Calculations on BiBr3 (space group P6322) (-1.5% biaxial strain in the (0001) plane) with DFT (LDA) yield a calculated direct gap E<sub>g</sub>,dir of 2.124 eV.
Calculations on TaMo3S8 (space group Imm2) with DFT (LDA) yield an electronic DOS in a window of about ±0.4 eV centered on the Fermi energy of 0.274 states/eV per atom.
With DFT (r2SCAN), we obtain for an atomically thin sheet of MoSe<sub>2</sub> a calculated bandgap energy of 1.53 eV.
With PET-OMat-S (machine-learned potential), we obtain for InLaGe (space group P-6m2) a heat of formation of -0.56 eV per atom.
With rev-vdW-DF2, we obtain for ordered MoS<sub>0.5</sub>Te<sub>1.5</sub> (space group P3m1) (-1% biaxial strain in the (0001) plane) (remark: doubtful) a CBM effective mass of 0.53 m0.
Calculations on epsilon-TiH2 (space group I4/mmm) (+1.6% biaxial strain in the (001) plane, other dimensions held) with vdW-DF2 (remark: without LO-TO splitting) yield a highest-frequency Γ mode without LO–TO splitting of 1302 cm^-1.
Calculations on HfSrO<sub>3</sub> (space group P4/mbm) (+1.5% uniaxial strain along [110]) with DFT (r2SCAN) yield a volume of 13.8 Å³/atom.
Calculations on HfSSe (space group P3m1) with r2SCAN+rVV10 (remark: doubtful: it includes the strain energy of another functional's geometry) yield a heat of formation of -1.72 eV per atom.
With r2SCAN+rVV10, we obtain for Mg<sub>4</sub>Pd (space group Ccce) an electronic DOS in a window of about ±0.2 eV centered on the Fermi energy of 0.368 states/eV per atom.
With AM05, we obtain for AuSi<sub>2</sub>Sb<sub>2</sub> (space group C2/c) (remark: doubtful: it includes the strain energy of another functional's geometry) a heat of formation of 0.12 eV per atom.
Calculations on ordered Ga<sub>0.5</sub>Al<sub>0.5</sub>N (space group P3m1) (-0.5% uniaxial strain along [1-100]) with DFT (PBEsol) yield a length of lattice vector a of 3.136 Å, a lattice parameter c of 5.100 Å, a ρ of 4.753 g/cc, a mean NN distance of 1.907 Å, a shortest Ga–X distance (X in the first shell) of 1.930 Å and a maximum distance from Ga to its first-shell neighbors of 1.959 Å.
Calculations on Ge<sub>5</sub>C<sub>7</sub> (space group Cm) (at 2 GPa) with DFT (r2SCAN) yield a maximum distance from C to its first-shell neighbors of 2.189 Å and a ΔV/V<sub>0</sub> of -2.375 %.
With MACE-MPA-0 (machine-learned potential), we obtain for L12 AlZr<sub>3</sub> a VRH shear modulus G of 48.51 GPa, an aggregate Young's modulus Y (VRH) of 127.3 GPa, an elastic modulus C<sub>11</sub> of 144.6 GPa, an elastic modulus C<sub>12</sub> of 97.68 GPa, an elastic modulus C<sub>44</sub> of 78.53 GPa and a Poisson's ratio (Hill) of 0.313. Measurements on AlZr3 (Pm-3m) find a Young's modulus of 135 GPa (L1_2).
With DFT (PBEsol), we obtain for Ba2TiSnO6 (space group P4/mmm) (-2.25% biaxial strain in the (001) plane) a length of lattice vector a of 5.588 Å, a lattice parameter c of 4.127 Å, a ρ of 6.923 g/cc, a mean NN distance of 2.135 Å, a shortest Ti–X distance (X in the first shell) of 1.921 Å and a maximum distance from Ti to its first-shell neighbors of 2.064 Å.
With DFT (PBE), we obtain for GeSb<sub>2</sub>Se<sub>2</sub>Te<sub>2</sub> (space group Imm2) a length of lattice vector a of 5.921 Å, a unit-cell parameter b of 5.981 Å, a lattice parameter c of 12.04 Å, a ρ of 5.679 g/cc and a mean NN distance of 2.732 Å.
Calculations on ordered ZnS<sub>0.5</sub>Se<sub>0.5</sub> (space group Cm) (-0.5% biaxial strain in the (100) plane) with DFT (r2SCAN) yield a CBM effective mass of 0.16 m0.
With DFT (PBEsol), we obtain for ordered Hf<sub>0.25</sub>Zr<sub>0.25</sub>Ti<sub>0.5</sub>O<sub>2</sub> (space group Pm) a length of lattice vector a of 6.226 Å, a unit-cell parameter b of 3.889 Å, a lattice parameter c of 9.258 Å, a ρ of 3.656 g/cc, a mean NN distance of 1.884 Å and a β (conventional cell) of 90.03 degrees.
Calculations on Al<sub>4</sub>NiCoRu<sub>2</sub> (space group R-3m) with PET-OMat-S (machine-learned potential) (remark: without LO-TO splitting) yield a highest-frequency Γ mode without LO–TO splitting of 341 cm^-1.
With DFT (LDA), we obtain for ordered In<sub>0.25</sub>Sc<sub>0.375</sub>Al<sub>0.375</sub>N (space group Pm) (on the lattice of In2Ga3Al3N8) a calculated bandgap energy of 1.73 eV.
Calculations on Al<sub>4</sub>Ru<sub>3</sub> (space group Cm) with MACE-MPA-0 (machine-learned potential) yield a volume of 14.6 Å³/atom.
Calculations on VGaO<sub>4</sub> (space group Cmmm) with MACE-MPA-0 (machine-learned potential) yield a B<sub>0</sub> of 174 GPa.
Calculations on CdNiCl4 (space group C2/m) with DFT (LDA) yield a directional harmonic mean hole mass ⟨1/m<sub>h</sub>*⟩⁻¹ of 1.235 m0, a VRH shear modulus G of 16.68 GPa, an aggregate Young's modulus Y (VRH) of 43.32 GPa, a maximum local spin moment of 1.375 μB and a Poisson's ratio (Hill) of 0.299.
With SevenNet-0 (machine-learned potential), we obtain for PbTiSr<sub>2</sub>O<sub>6</sub> (space group P4/mmm) a B<sub>0</sub> of 130 GPa.
Calculations on ordered PtGe<sub>0.5</sub>Si<sub>0.5</sub> (space group P4/mmm) (at 8 GPa) with DFT (PBE) yield an electronic DOS in a window of about ±0.2 eV centered on the Fermi energy of 0.482 states/eV per atom and an average band velocity magnitude at E<sub>F</sub> of 6.593 10⁵ m/s.
With DFT (PBEsol), we obtain for ordered Sn<sub>0.125</sub>Ge<sub>0.125</sub>Si<sub>0.75</sub> (space group R3m) a calculated bandgap energy of 0.18 eV.
With AM05, we obtain for MoNb<sub>2</sub>Ge<sub>2</sub>Si<sub>4</sub> (space group Cm) an electronic DOS in a window of about ±0.2 eV centered on the Fermi energy of 0.309 states/eV per atom.
Calculations on Ti<sub>2</sub>SnBaO<sub>6</sub> (space group P4/mmm) with DFT (PBE) yield a heat of formation of -2.77 eV per atom.
Calculations on SiO2 (space group P6222) (-2.4% biaxial strain in the (0001) plane) with DFT (r2SCAN) yield a calculated bandgap energy of 6.21 eV. Measurements on unstrained SiO2 (phase not stated) find a band gap of 8.6 eV (bulk).
Calculations on Er1 Nb1 O4 (space group No. 119) (+2% biaxial strain in the (001) plane, other dimensions held) with DFT (PBEsol) yield a spin polarization around the Fermi energy of -100 %, a maximum local spin moment of 2.853 μB, an E<sub>strained</sub> − E<sub>unstrained</sub> of 14.17 meV per atom and an average of the two in-plane principal stresses (tension taken as positive) of 7.419 GPa.
Calculations on CaLi<sub>4</sub>Se<sub>2</sub>I<sub>2</sub> (space group P4/mmm) with DFT (PBEsol) yield a directional harmonic mean hole mass ⟨1/m<sub>h</sub>*⟩⁻¹ of 0.608 m0, a VRH shear modulus G of 11.29 GPa, an aggregate Young's modulus Y (VRH) of 29.47 GPa, an elastic modulus C<sub>11</sub> of 40.18 GPa and an elastic modulus C<sub>12</sub> of 19.36 GPa.
With DFT (LDA), we obtain for SnWSeTe3 (space group P3m1) (at 2 GPa) an electronic DOS in a window of about ±0.2 eV centered on the Fermi energy of 0.391 states/eV per atom.
Calculations on MgNa<sub>2</sub>Se<sub>2</sub> (space group Ibam) (-2.4% uniaxial strain along [001]) with DFT (PBEsol) yield an E<sub>strained</sub> − E<sub>unstrained</sub> of 1.789 meV per atom and a σ (uniaxial, tension positive) of -0.808 GPa.